HfSeTe (P2/m), +2.4% uniaxial strain parallel to [100]; MACE-MPA-0+D3(BJ) (machine-learned potential); volume: 27.5 Å³ per atom
cadmium mercury zinc telluride (CdHg<sub>2</sub>Zn<sub>2</sub>Te<sub>5</sub>) (Imm2), +2.25% uniaxial strain parallel to [100]; r2SCAN (remark: without LO-TO splitting); highest-frequency Γ mode without LO–TO splitting: 173 1/cm